DFT results

Crystal; Symmetry; Case; Theory; Result
Ta4SiC2; Cmcm; -; DFT (r2SCAN); bulk modulus B0 265 GPa
Ga3SiCN3; P3m1; -; DFT (r2SCAN); atomic volume 11.1 Å³/atom
Na3PtIn3O8; R-3m; -; NEVPT2; "energy of the ⁴T2 crystal-field band of trivalent chromium 1.968 eV; position of the Cr³⁺ ⁴T_1(⁴F) absorption band 2.98 eV"
BaMg8Al4; I4/mmm; -; DFT (r2SCAN); formation enthalpy -0.09 eV/atom
ZrO2; Pca21; interstitial Na; r2SCAN, against HSE06's band edges; "donor transition level below the conduction band minimum 0.65 eV; acceptor level position above Ev 4.90 eV; depth of the defect's deepest level from the nearer band edge 0.65 eV"
Cd3Te2S; P3m1; -; r2SCAN+rVV10; "density 5.54 g cm⁻³; ΔE vs. competing phases 45 meV/atom; energy of cohesion 2.57 eV/atom"
Ca4Bi6O13; Amm2; nickel at an interstitial site (Ni_{i}); the study of a defect (r2SCAN, against HSE06's band edges); "ΔHf of the defect at EF = E_VBM + Eg/2 in its most favorable growth limit 0.97 eV; interstitial E_f at EF = Eg/2 (elemental chemical potential) 0.87 eV"
Ba7B4S13; C2/c; -; DFT (r2SCAN); bulk modulus B0 35 GPa
AuSbTe; C2/m; -; r2SCAN+rVV10; bulk modulus B0 24 GPa
Ca2Ga2O2Se3; Pnma; ion: Mn2+; r2SCAN+U, scaled to measurement; photoluminescence (PL) emission energy of divalent manganese from r2SCAN with a Hubbard U correction 1.88 eV
Ti2CSb; P63/mmc; (10-12) surface; DFT (r2SCAN); E_surf 1.38 J m-2
AgCuCdSnSe4; I-4; -; hybrid DFT (HSE06); calculated band gap 0.61 eV